Computed values

formula  symmetry  functional  ε$_{1}$ at 633 nm  imaginary permittivity ε″ at 633 nm
PrMo6S8  R-3  DFT (r2SCAN)  19  12
monoclinic WTi$_{5}$C$_{6}$  C2/m  DFT (r2SCAN)  11  11
tetragonal LaTeS  P4/nmm  r2SCAN+rVV10  0.31  3.5
tetragonal Au$_{5}$Cu$_{4}$Ge  P4/mmm  DFT (r2SCAN)  -14  12
MgAgZn  Imma  DFT (r2SCAN)  -19  17
orthorhombic Al$_{2}$Ni$_{3}$  Fdd2  DFT (r2SCAN)  -1.2  18
Zr4GaP  P4/mcc  DFT (r2SCAN)  1.0  20
tetragonal InRu$_{2}$Y$_{2}$  P4/mbm  DFT (r2SCAN)  1.4  27
ThPd2Si2  I4/mmm  DFT (r2SCAN)  2.3  17
tetragonal PdRh$_{2}$Si$_{2}$  P4/mbm  DFT (r2SCAN)  -3.4  9.6
Hf4GeP  P4/mcc  DFT (r2SCAN)  4.0  22
cubic InPtNiMn  F$\bar{4}$3m  DFT (r2SCAN)  -0.85  11
SrCaMg2  P4/mmm  DFT (r2SCAN)  -6.0  10
Heusler SnHfCo$_{2}$  Fm$\bar{3}$m  DFT (r2SCAN)  26  16
tetragonal Fe$_{2}$ZrP$_{2}$  I4/mmm  DFT (r2SCAN)  3.4  15
orthorhombic Sn$_{2}$RhBa  Cmcm  DFT (r2SCAN)  2.0  8.9
tetragonal PtRhCr  I4mm  DFT (r2SCAN)  -10  34
tetragonal ZnNb$_{5}$B$_{2}$  I4/mcm  DFT (r2SCAN)  2.4  24
orthorhombic Co$_{2}$Sc$_{3}$Si$_{7}$  Cmmm  DFT (r2SCAN)  1.6  27
orthorhombic Cu$_{5}$Pd$_{6}$Ge  Cmmm  DFT (r2SCAN)  -9.4  18
tetragonal Ni$_{4}$VNb$_{4}$P$_{4}$  I4/m  DFT (r2SCAN)  4.1  22
Rh2CrGe  Fm-3m  DFT (r2SCAN)  12  18
ScCoAl2  Cmcm  DFT (r2SCAN)  1.4  20
monoclinic SnIr$_{2}$BaSb  P2$_{1}$/m  DFT (r2SCAN)  -3.5  16